Computed values

Task: estimate the r2SCAN+rVV10 result for the reaction O(surface) + 1/2 S2(g) → S(surface) + 1/2 O2(g) on rearranged form of bare monoclinic HfO2(001), after replacing 5.7 O per nm² by S (1.05 nm² cell) (remark: not checked against measurements; a rebuilt layer, which a real surface needn't reach).
Answer: mean reaction energy (from zero up to this coverage) 1.59 eV

Q: What does r2SCAN+rVV10 give for the reaction OH(surface) + HCl(g) → Cl(surface) + H2O(g) on hydroxylated bixbyite Y2O3(111), with 3.1 bridging OH per nm², after replacing 0.5 OH per nm² by Cl (1.94 nm² slab cell) (remark: not checked against measurements)?
A: The mean reaction energy (from zero up to this coverage) is -1.10 eV.

Task: estimate the r2SCAN+rVV10 result for the reaction H2O(g) → O(surface) + H2(g) on H-terminated Si0.5Ge0.5(100)-(2×1) (one H per dimer atom) after adsorption of 13.1 O atoms/nm² (1.23 nm² slab cell) (remark: this method missed its lab check on metals; a rebuilt layer, which a real surface needn't reach; one random arrangement of the alloy).
Answer: mean reaction energy (from zero up to this coverage) -1.38 eV

Q: What does HSE06//r2SCAN+rVV10 give for the reaction F(g) → F(surface) on initially clean GaN(10-10) after adsorption of 12.2 F atoms per nm² (0.99 nm² slab cell) (remark: not checked against measurements; a rebuilt layer, which a real surface needn't reach)?
A: The mean reaction energy (from zero up to this coverage) is -3.93 eV.

Task: estimate the r2SCAN+rVV10 result for the reaction F(g) → F(surface) on initially clean RuAl(110) after adsorption of 23.9 F atoms per nm² (1.00 nm² slab cell) (remark: this method missed its lab check; a rebuilt layer, which a real surface needn't reach; r2SCAN+rVV10's magnetism here may be an artefact).
Answer: mean reaction energy (from zero up to this coverage) -5.11 eV

Task: estimate the HSE06//r2SCAN+rVV10 result for the reaction OH(surface) + HF(g) → F(surface) + H2O(g) on β-Si3N4(0001) terminated by 6.0 OH and 6.0 NH per nm², after substitution of 6.0 OH per nm² by F (1.50 nm² slab cell) (remark: not checked against measurements; the starting surface has a lower form).
Answer: mean reaction energy (from zero up to this coverage) -0.41 eV and mean reaction energy (from 4.0 per nm² up to this coverage) -0.39 eV

Task: estimate the rev-vdW-DF2//r2SCAN+rVV10 result for the reaction HCl(g) → Cl(surface) + 1/2 H2(g) on initially bare Pt(110), after adsorbing 1.1 Cl per nm² (0.87 nm² cell) (remark: r2SCAN+rVV10 missed its lab check; its electronic state is in doubt; r2SCAN+rVV10's magnetism here may be an artefact).
Answer: mean reaction energy (from zero up to this coverage) -1.13 eV

Task: estimate the rev-vdW-DF2//r2SCAN+rVV10 result for the reaction H(g) → H(surface) on H-covered Ir(111) at a coverage of 3.9 H atoms/nm², starting from the clean surface (0.76 nm² slab cell) (remark: r2SCAN+rVV10 missed its lab check).
Answer: mean reaction energy (from zero up to this coverage) -2.94 eV

Task: estimate the r2SCAN+rVV10 result for the reaction O(surface) + 2 HF(g) → 2 F(surface) + H2O(g) on initially bare α-Al2O3(0001), after replacing 0.7 O per nm² by 2 F each (1.37 nm² cell) (remark: not checked against measurements).
Answer: mean reaction energy (from zero up to this coverage) -2.63 eV

Task: estimate the HSE06//r2SCAN+rVV10 result for the reaction HF(g) → HF(surface, split or whole) on initially clean Ge(100)-p(2×2) with buckled dimers after adsorption of 1.6 HF molecules per nm² (1.28 nm² slab cell) (remark: r2SCAN+rVV10 missed its lab check on metals).
Answer: mean reaction energy (from zero up to this coverage) -1.46 eV and mean reaction energy (from 0.8 per nm² up to this coverage) -1.48 eV

Q: What does RPBE//r2SCAN+rVV10 give for the reaction 1/2 N2(g) → N(surface) on N-covered Cu(111) at a coverage of 1.5 N atoms/nm², starting from the clean surface (0.66 nm² slab cell) (remark: r2SCAN+rVV10 missed its lab check)?
A: The mean reaction energy (from zero up to this coverage) is 1.88 eV.

Q: What does RPBE//r2SCAN+rVV10 give for the reaction HCl(g) → HCl(surface, split or whole) on (10-10) surface of wurtzite ZnO with 8.9 HCl per nm² adsorbed on the bare surface (1.34 nm² slab cell) (remark: not checked against measurements; a rebuilt layer, which a real surface needn't reach)?
A: The mean reaction energy (from zero up to this coverage) is -1.28 eV and the mean reaction energy (from 6.0 per nm² up to this coverage) is -1.10 eV.

Task: estimate the RPBE//r2SCAN+rVV10 result for the reaction N(g) → N(surface) on N-covered Mo(110) at a coverage of 3.6 N atoms/nm², starting from the clean surface (0.84 nm² slab cell) (remark: r2SCAN+rVV10 missed its lab check).
Answer: mean reaction energy (from zero up to this coverage) -6.54 eV

Q: What does HSE06//r2SCAN+rVV10 give for the reaction O(surface) + 2 HF(g) → 2 F(surface) + H2O(g) on fluorinated MgO(111) surface (13.1 bridging F/nm²) after substitution of 4.4 O/nm² with 2 F per O (0.92 nm² slab cell) (remark: not checked against measurements; a rebuilt layer, which a real surface needn't reach)?
A: The mean reaction energy (from zero up to this coverage) is -1.53 eV and the mean reaction energy (from 3.3 per nm² up to this coverage) is -2.19 eV.

Q: What does r2SCAN+rVV10 give for the reaction H(surface) + HF(g) → F(surface) + H2(g) on Si(110), H-capped at every top Si atom, with F in place of 2.4 H per nm² (1.25 nm² slab cell) (remark: this method missed its lab check on metals)?
A: The mean reaction energy (from zero up to this coverage) is -1.02 eV and the mean reaction energy (from 0.8 per nm² up to this coverage) is -1.02 eV.

Task: estimate the rev-vdW-DF2//r2SCAN+rVV10 result for the reaction O(surface) + Cl2(g) → 2 Cl(surface) + 1/2 O2(g) on anatase TiO2(101) after O-to-Cl exchange of 5.2 O atoms/nm² (2 Cl per O removed), starting from the clean surface (1.16 nm² slab cell) (remark: not checked against measurements).
Answer: mean reaction energy (from zero up to this coverage) 0.10 eV